According to DFT-r2SCAN, Ta5TiN3 (space group Cm) has a mean distance between the titanium site and the 3 closest atoms of 2.121 Å.
At the PBE+D3(BJ) level, monoclinic SnTiS2Te2 (space group Pm, no. 6) shows a mean distance between the titanium site and the 3 closest atoms of 2.384 Å.